| compound | symmetry | case | functional | remark | result |
|---|---|---|---|---|---|
| seventh transition state in the aqueous cleavage of the Si-N bond of Si(NH2)3-N(CH3)SiH3 (a cluster model of SiCN) by acid hydrolysis with H3O⁺ | - | 3 further explicit waters, etchant at 1 mol/L, associative path; at this point: Si-N breaks | ωB97M-V/SMD//B3LYP-D4 | - | bond order (Wiberg) of the Si–N linkage to the departing fragment 0.12; IAO charge on the central Si atom 1.77 e; IAO atomic charge on the departing N atom -0.83 e |
| a 2-atom Au cluster on bare β-Mo2N(001) | - | lowest form found, unreacted with the surface | RPBE | the same calculation in r2SCAN+rVV10 missed its lab check | cluster binding energy per atom vs. separated adatoms on the surface (positive = bound) -0.60 eV; ΔE for detaching one adatom to infinite separation on the surface -1.20 eV; ΔE per atom relative to bulk metal 0.15 eV; binding energy per atom relative to free atoms (positive = bound) 2.31 eV |
| amorphous Al2O3 with 7.2 OH/nm² | - | reaction AlMe3 → AlMe2* + Me* (AlMe3 = trimethylaluminium) at a full inhibitor layer of aniline (bound by aniline + OH* → C6H6N* + H2O; 4.5 per nm²), less one molecule per cell,, 1.11 nm² periodic slab model | r2SCAN+rVV10 | not checked against measurements; one patch of a glass that a learned potential made; the slab has a lower form | E_TS − E(separated reactants) -0.53 eV; ΔE‡ (from the adsorbed state) 0.48 eV; change in transition-state energy due to the inhibitor (inhibited − uninhibited, most favorable site on each) 0.76 eV; reaction energy from the separated reactants to the adsorbed products -1.19 eV |
| beta-RuP4 | P-1 | - | RPBE//rev-vdW-DF2 | not checked against measurements | heat of formation (from solid Ru and black phosphorus) -0.46 eV atom⁻¹ |
| gas-phase dissociative electron attachment e⁻ + Ti(NHMe)4 → Ti(NHMe)3⁻ + NHMe | - | - | r2SCAN-D4//ωB97X-D3(BJ) | not checked against measurements; a ground state's spin is unsure | thermodynamic energy threshold E_thr at 0 K 3.60 eV |
| bare Cu(111) | - | surface Cu atom (bonded to 9 Cu, and to N of the adsorbate; 0.2 Å above the adsorbate-free surface's top heavy atom) beside intact adsorbed NMe3, coverage 1.14 per nm² | r2SCAN+rVV10 | - | shortest Cu–Cu bond length 2.55 angstrom; longest Cu–Cu bond length 2.63 angstrom; distance from surface Cu to the bonded N atom of the adsorbate 2.19 angstrom |
| glassy HfAl2O5 | - | reaction Al-O + HF → Al-F + H-O of one molecule with one Al-O bond, at the product geometry, for one 1.74 Å bond chosen as representative, which had 4 O around the attacked Al and 3 Al around the leaving O, at 111° and 133° to the bond | r2SCAN+rVV10 | a learned potential made the glass; other bonds change too; the molecule splits at another bond first; the attacked bond doesn't fully break | r(Al_attacked–O_leaving) 1.78 angstrom; interatomic distance from the attacked Al center to the F of the reacting molecule 1.78 angstrom; distance of the transferred hydrogen atom from the molecule's fluorine atom 3.35 angstrom; distance between the leaving O and the transferred H 1.00 angstrom |
| B4 zinc(II) oxide | - | N–Zn complex (N(O)–Zn(i)), in the q = +1 charge state | DFT-r2SCAN | such values missed their lab check | initial-state ΔBE(O 1s) w.r.t. perfect crystal (one atom at r = 2.5 Å from defect center, 3rd highest value of 3 site types at this r) 0.37 eV; initial-state O 1s core-level binding energy shift relative to the pristine crystal for an atom 2.5 Å from the defect center (2nd highest value among 3 inequivalent site types at that distance) 0.61 eV; initial-state O 1s core-level binding-energy shift relative to the perfect crystal (single atom 2.5 Å from the defect center, highest value among 3 inequivalent sites at that distance) 0.71 eV; initial-state shift in O 1s core-electron binding energy (ΔCEBE) from its perfect-crystal value, for a single atom 2.8 Å from the defect center 0.46 eV; initial-state shift in O 1s core-electron binding energy (ΔCEBE) from its perfect-crystal value, for a single atom 3.3 Å from the defect center 0.78 eV; initial-state shift in O 1s core-electron binding energy (ΔCEBE) from its perfect-crystal value, for a single atom 3.6 Å from the defect center 0.60 eV |
| Ba1 Pt1 Sb1 | P-6m2 | crystal structure from r2SCAN | DFT-PBEsol | without dispersion, so weakly bound layers or chains may lie too far apart | areal ballistic conductance for transport normal to the (0001) plane 0.170 ×10¹⁵ S/m²; areal ballistic conductance for transport normal to the (10-10) plane 0.491 ×10¹⁵ S/m²; areal ballistic conductance for transport normal to the (11-20) plane 0.505 ×10¹⁵ S/m²; areal ballistic conductance for transport normal to the (10-11) plane 0.413 ×10¹⁵ S/m² |
| bare buckled-dimer Si(100)-p(2×2) surface | - | band of the antisymmetric deformation of CH3 bonded to Si (6 modes per cell) at the reacting site after the step SiMe3Cl → SiMe3* + Cl*, slab model with a cell area of 1.2 nm² | DFT-PBEsol | not checked against measurements; the product may have lower forms | absolute IR intensity A per cell (E-field perpendicular to the surface) 3.5 km/mol |
| wurtzite Al0.75Sc0.25N doped with Si (6.25% of cation sites), charge-compensated by cation vacancies (2.08% of cation sites) | - | (0001) thin film under +3% biaxial strain, one quasirandom Al32Sc12Si3N48 supercell | r2SCAN+rVV10 | - | average Born effective charge of N perpendicular to the c axis -2.70 e; average Born effective charge of N along the c axis -2.93 e |
| clean (0001) surface of ruthenium | - | reaction Hf(NEtMe)4 → C12H31HfN4* + H* (by C-H scission; Hf(NEtMe)4 = tetrakis(ethylmethylamido)hafnium) at a full inhibitor layer of acetic acid (bound by AcOH → C2H3O2* + ½ H2; 7.6 per nm²), 1.57 nm² periodic slab model | rev-vdW-DF2//r2SCAN+rVV10 | not checked against measurements; from a constrained structure, not a true saddle; the inhibitors move aside, over an unknown barrier | E_TS − E(separated reactants) 3.35 eV; ΔE‡ (from the adsorbed state) 3.93 eV; change in transition-state energy due to the inhibitor (inhibited − uninhibited, most favorable site on each) 6.05 eV |
| zinc blende gallium(III) arsenide | - | Ga vacancy (V(Ga)), spin magnetic moments of 2 and 1 μB in charge states -1 and -2, respectively | DD-r2SCAN | - | transition level ε(-2/-1) measured from the VBM 0.52 eV; transition level ε(-2/-1) measured down from the CBM 0.82 eV |
| wurtzite Zn0.67Mg0.33O with Sn on 2.08% of the cation sites and compensating vacancies on 2.08% of the cation sites | - | stress-free, one quasi-random Zn30Mg16SnO48 cell, single domain | r2SCAN+rVV10 | not checked against measurements; linear only in small strains; functionals disagree widely | e33 2.40 C/m2 |
| (Ca, Ta)-codoped AlN in the rocksalt structure (4.17% and 2.08% of cation sites, respectively) | - | 0 GPa, Al45Ca2TaN48 quasirandom supercell, single configuration | HSE06 on r2SCAN+rVV10 geometries | this method missed its lab check | calculated E_g (counting any defect levels) 3.34 eV |
| polar orthorhombic (Pca21) ZrO2 with Sr on 3.12% of the cation sites and compensating vacancies on 1.56% of the O sites | - | (001) film at +3% biaxial strain, one quasi-random Zr31SrO63 cell | DFT-PBEsol | not checked against measurements | mean strain-clamped static permittivity, electronic plus ionic 31.5; film k value (static, out-of-plane, fixed strain) 33.3; mean high-frequency relative permittivity 5.42; static dielectric tensor component ε_11 at fixed strain, with 1 along the long axis a 24.3; static dielectric tensor component ε_22 at constant strain 37.0; clamped static relative permittivity along the polar axis c 33.3 |
| interstitial H near the interface of amorphous Al2O3 on amorphous InGaZnO4 | - | 0.1 Å into the amorphous Al2O3 from interface 2, bonded to 1 O at charge +1, bonded to 1 Ga at charge -1 | DFT-HSE06 | one site in one model; the H stays a proton, with its electrons on the stack's own atoms | M_tot (spin) for charge state 0 1 μB; shortest bond distance from the H atom, to a neighbouring O, charge state 0 0.988 angstrom; IAO atomic charge of H for the defect in charge state 0 0.31 e; largest Hirshfeld atomic magnetic moment, on Ga, in charge state 0 0.37 μB |
| gas-phase reaction Si2H6 + NH3 → SiH3(NH2) + SiH4 | - | - | ωB97M-V//PBE0-D3(BJ) | not checked against measurements | ΔH(298 K) of reaction -48.3 kJ/mol; reaction Gibbs free energy at 298 K and 1 bar -49 kJ/mol; reaction Gibbs free energy at 500 K and 1 bar -49 kJ/mol; reaction Gibbs free energy at 700 K and 1 bar -50 kJ/mol |
| Mn-doped tetragonal (P42/nmc) ZrO2 with Mn on 9.38% of cation sites and compensating vacancies on 4.69% of O sites | - | 0 GPa, Zr29Mn3O61 quasirandom supercell, single configuration | DFT (LDA) | not checked against measurements; an electronic state is unsure | shortest pseudocubic lattice parameter 5.027 angstrom; length of the middle pseudocubic axis 5.028 angstrom; longest edge of the pseudocubic cell 5.074 angstrom |
| a-In-Zn-O (cation ratio In:Zn = 5:1) | - | O atom (bonded to 4 In; 3.03 Å from the defect) (the higher in coupling of 2 such) at an O vacancy holding one H (charge +1; as H on metal; the missing O was bonded to 3 In and 1 Zn; nearest metals In at 2.0 Å, Zn at 2.5 Å, In at 2.6 Å, In at 2.8 Å and In at 3.0 Å) | DFT-r2SCAN | such values missed their lab check; a learned potential made the glass | C_Q(¹⁷O) 2.35 MHz; asymmetry parameter η of the electric field gradient tensor 0.55 |
| quartz (silicon dioxide) | P3_221 | Hf–O complex (Hf(Si)–O(i)), charge 0, atom: O with 1 O at 1.54 Å, 1 Si at 1.69 Å and 1 Hf at 2.14 Å, bonded to the defect's own O | r2SCAN ΔSCF | such values missed their lab check; less sure, as charge may have moved towards the hole | O 1s core-level shift relative to the perfect crystal 1.46 eV; core-hole screening component of the oxygen 1s XPS chemical shift vs. the defect-free crystal -0.96 eV |
| gas-phase dissociative electron attachment e⁻ + AcOMe → OAc⁻ + CH3 | - | parent molecule: methyl acetate | r2SCAN-D4//ωB97X-D3(BJ) | not checked against measurements | thermodynamic energy threshold E_thr at 0 K 0.33 eV |
| C | Fd-3m | vacancy of C, net spin 0 μB at charge +2 and 1 μB at charge +1 | DD-r2SCAN | - | total mass-weighted distortion ΔQ (+2/+1) 0.32 amu^½ Å; maximum displacement of any atom between the q = +2 and q = +1 geometries 0.03 angstrom |
| H3PO4-aided aqueous reaction of water with the SiCN model cluster Si(NH2)3-NHCH3 that breaks the Si–N bond | - | with 3 extra explicit water molecules and 1 M etchant, via an associative route | PBE0-D3(BJ)/SMD//B3LYP-D4 | this method missed its lab check; the change with temperature is unreliable; probably overstates the barrier, as another protonated group would leave first; another path, with a much lower barrier, may be taken instead; ωB97M-V's Si-N barriers are far below those from measured etch rates | log10 of the pseudo-first-order Eyring rate constant per bond in s⁻¹ at 80 °C and 1 mol/L etchant 6.6; log10 of the pseudo-first-order Eyring rate constant per bond in s⁻¹ at 160 °C and 1 mol/L etchant 7.9 |
| inward diffusion of N at the ferromagnetic Co(0001) surface | - | N areal density 2.1 nm⁻², initial state: most stable surface site, final state: most stable subsurface site no deeper than 2.15 Å | r2SCAN+rVV10 + harmonic transition-state theory on rescaled rev-vdW-DF2 geometries and vibrations | - | rate constant at 200 °C expressed as log₁₀(k/s⁻¹) -4.7; rate constant at 300 °C expressed as log₁₀(k/s⁻¹) -1.6; rate constant at 400 °C expressed as log₁₀(k/s⁻¹) 0.5 |
| gas-phase dissociative ionization e⁻ + dmbd → CH3C(CH2)CCH2 + CH3⁺ + 2 e⁻ | - | parent molecule: 2,3-dimethyl-1,3-butadiene | ωB97M-V//ωB97X-D3(BJ) | - | thermodynamic energy threshold E_thr at 0 K 13.57 eV |
| single Hf atom on freestanding pristine monolayer 1T-HfSe2 | - | saddle-point geometry for through-sheet diffusion | r2SCAN+rVV10 | the spin state depends on the k-mesh | Hirshfeld moment on Hf 0.42 μB; total spin moment M_tot 0 μB |
| IGZO | P2/m | Mg–O complex (Mg(Zn)–O(i)), Ga and Zn ordered in rows, charge +1, spin 1/2, about Cs symmetry, nucleus: O with 2 Ga at 1.86 to 2.14 Å, 1 Mg at 1.97 Å and 1 Zn at 1.98 Å, 2.58 Å from the atom with the most spin, mean of 2 alike | DFT-HSE06 | - | a_iso(¹⁷O) -5.66 MHz; anisotropic part b of the ¹⁷O hyperfine interaction (A∥ = a_iso + 2b) -5.17 MHz; eQV_zz/h at the ¹⁷O nucleus -2.99 MHz; η_Q 0.77; net spin within the atom's Voronoi cell 0.027 electrons; PAW-sphere s spin population of the atom 0.001 electrons |
| NH3 on the clean W-terminated WC(0001) surface | - | adsorbed as the whole molecule, 1.14 per square nanometre | rev-vdW-DF2 | the same calculation in r2SCAN+rVV10 missed its lab check | adsorbate binding energy E_b (more negative = stronger binding) -1.25 eV |
| Ca5Pb3 | P63/mcm | r2SCAN structure | DFT-PBEsol | - | ρ₀λ product along a (constant mean free path approximation) 65.3 ×10⁻¹⁶ Ω m²; resistivity–mean free path product for transport along c, constant-λ approximation 18.0 ×10⁻¹⁶ Ω m²; ρ×λ figure of merit (constant mean free path, from the isotropic average of the conductivity tensor) 34.8 ×10⁻¹⁶ Ω m² |
| bare W(110) | - | Cl atom (in Cl4Ta; bonded to Ta, and to W of the surface; one of 3 alike) of reacted TaCl5 (split into Cl4Ta (on W) and Cl (on W)), coverage 0.88 per nm² | r2SCAN+rVV10 | other products may be lower | interatomic distance between bonded Cl and Ta atoms 2.46 angstrom; length of the Cl-W bond to the substrate 2.51 angstrom; height h above the top non-H atom of the adsorbate-free slab 2.6 angstrom |
| monoclinic (P21/c) HfO2 with Al on 6.25% of the cation sites, Y on 6.25% of the cation sites and compensating vacancies on 3.12% of the O sites | - | stress-free, one quasi-random Hf28Al2Y2O62 cell | r2SCAN+rVV10 | - | effective coordination number around Al 5.2; mean Al bond length 1.910 angstrom; effective coordination number around Hf 6.5; mean Hf bond length 2.117 angstrom; effective coordination number around Y 6.8; mean Y bond length 2.256 angstrom |